* aqueous-phase H2F3⁻ attack cleaving the Si–O linkage of a Si(OH)3-OB(OH)2 cluster representing borosilicate glass, 3 additional explicit water molecules, 1 M etchant, associative mechanism: LC-ωPBE-D3(BJ)/SMD//B3LYP-D4 (remark: this method missed its lab check; the change with temperature is unreliable) log10(k_Eyring/s⁻¹) per bond at 80 °C with 1 mol/L etchant 4.7
* (-111) face of monoclinic-phase HfO2 hydroxylated to 2.3 terminal and 2.3 bridging OH nm⁻² with 2.3 coadsorbed H2O nm⁻², surface O atom (bonded to H and Hf, and to Hf of the adsorbate; accepting an H bond from O; level with the adsorbate-free surface's top heavy atom) beside intact adsorbed HfCl4, at a coverage of 0.76/nm²: HSE06 ΔSCF on r²SCAN+rVV10 geometries (remark: its lab check passed, but had no case like this; a bond of the surface opens) BE(O 1s) relative to E_vac of the surface prior to adsorption (single-line experimental calibration) 536.80 eV, O 1s binding energy shift relative to the substrate peak 2.08 eV
* aluminum nitride, defect pair of a missing Al atom and substitutional Y on the Al site, charge 0, spin 3/2, about Cs symmetry, nucleus: Al with 4 N at 1.87 to 1.89 Å, 1.87 Å from the atom with the most spin, mean of 2 alike: DD-PBE0 on HSE06 geometries ²⁷Al C_Q -3.31 MHz, spin-up minus spin-down electron count in the atom's Voronoi cell 0.000 electrons
* Si0.5Ge0.5(100)-2×1 passivated with one chlorine atom per dimer atom, one impact of a neutral 50 eV Ar atom, incident at 75° from the normal, on a line that passes 1.96 Å from Cl 2.0 Å above the top and 1.78 Å from Cl 1.9 Å above the top, slab at 0 K: r²SCAN molecular dynamics (remark: the error in the total energy is over a tenth of the energy lost; one trajectory, not a mean) kinetic energy of the atoms remaining in or on the target in the last MD frame (551 fs) 1.19 eV, ΔPE at the last time step (551 fs) 1.05 eV, final energy loss to the surrounding solid through damping after 551 fs 1.32 eV
* HF-induced Si–H bond breaking in the silicon model cluster SiH(SiH3)2–H in water, 2 additional explicit water molecules, 1 M etchant, associative mechanism: ωB97M-V/SMD//B3LYP-D4 (remark: this method missed its lab check) electronic energy of the reactant complex relative to the isolated reactants -15.8 kJ mol⁻¹, electronic energy of TS1 (Si–F bond formation and 2 H transfers) relative to the separated reactants 60.7 kJ mol⁻¹, electronic energy of the adduct intermediate relative to the separated reactants 60.6 kJ mol⁻¹, electronic energy of transition state 2, where the silicon–hydrogen bond breaks and hydrogen is transferred, relative to infinitely separated reactants 61.5 kJ mol⁻¹, electronic energy of the exit-channel complex relative to the separated-reactant asymptote -65.3 kJ mol⁻¹
* h-boron nitride (P6_3/mmc), defect pair of a N antisite on the B site and substitutional Be on the B site, at the measured lattice, charge 0, spin 1/2, about Cs symmetry, nucleus: N with 1 N at 1.38 Å and 2 B at 1.46 to 1.48 Å, 1.38 Å from the atom with the most spin: DD-PBE0 on HSE06 geometries a_iso(¹⁴N) -0.54 MHz, ¹⁴N anisotropic hyperfine constant b (A∥ = a + 2b) 4.67 MHz, C_Q(¹⁴N) 5.22 MHz, spin-up minus spin-down electron count in the atom's Voronoi cell 0.073 electrons
* α-cristobalite SiO2(101) with 4.9 single silanols per nm², reaction O-Al(NMe2)2* + H2O → O-Al(NMe2)(OH)* + HNMe2 (co-reactant's ligand exchange; following O-H* + Al(NMe2)3 → O-Al(NMe2)2* + HNMe2; the grafted Al is bonded to one O and one OH of the surface), 1.63 nm² cell: r²SCAN+rVV10 energy of the slab's highest occupied state with respect to vacuum prior to reaction -5.39 eV, slab LUMO energy relative to vacuum before the reaction step -1.24 eV, outward dipole change Δμ per cell (TS − initial surface) 0.24 e Å
* gas-phase abstraction Ru(cymene)(chd) + OH → Ru(cyclo[CH2CHCHCHCHCH])(cymene) + H2O, chd: 1,3-cyclohexadiene, cymene: p-cymene: PBE0-D3(BJ)//ωB97X-D3(BJ) (remark: the same calculation in ωB97M-V missed its lab check on activation energies) enthalpy of activation at 298 K (doublet pathway, from separated reactants) -19.1 kJ mol⁻¹
* gallium nitride, interstitial Be, defect charge of +2: r2SCAN (remark: such values missed their lab check, which had only other elements) initial-state Ga 2p BE shift vs. the perfect crystal (avg. of 3 atoms, 2.3 Å from defect center) 1.35 eV, initial-state Ga 2p BE shift vs. the perfect crystal (avg. of 3 atoms, 2.6 Å from defect center) 1.00 eV, initial-state Ga 2p BE shift vs. the perfect crystal (avg. of 2 atoms, 3.8 Å from defect center) 1.05 eV
* the aqueous cleavage of the Si-Ge bond of Si(SiH3)2(OH)-GeH3 (a cluster model of SiGe) by HF2⁻, 3 further explicit waters, etchant at 1 mol/L, associative path: r²SCAN-D4/SMD//B3LYP-D4 (remark: this method missed its lab check; ωB97M-V's barriers for Ge and SiGe are far above those from measured etch rates) Gibbs energy of activation at 25 °C taken as the largest increase from the reactants or any preceding minimum 43.1 kJ mol⁻¹, log10(k_Eyring/s⁻¹) per bond at 25 °C with 1 mol/L etchant 5.2
* amorphous phase of In-Ga-Zn-O with 1:2:1 cation stoichiometry, Ga atom (bonded to 5 O; to 4 O without the defect; 3.84 Å from the defect) at an O vacancy with one H 3.5 Å away (charge -1; as H on metal; the missing O was bonded to 1 In and 2 Ga; the metals nearest to the vacant site are In at 1.5 Å, Ga at 1.7 Å, In at 2.6 Å, Ga at 2.9 Å and Ga at 3.2 Å): HSE06 on r²SCAN geometries (remark: such values missed their lab check; a learned potential made the glass; metals trap two of the electrons, and in HSE06 such forms are almost never as stable as charge +1; the sign means little, as η is near 1) ⁷¹Ga quadrupole coupling constant (C_Q) -11.9 MHz
* gaseous RuH2(PF3)2, name: dihydridobis(trifluorophosphine)ruthenium: binary-encounter-Bethe (BEB) theory on G0W0 levels//ωB97X-D3(BJ) (remark: not checked against measurements) maximum total EI cross section 19.1 Å², electron energy at the ionization cross section maximum 96 eV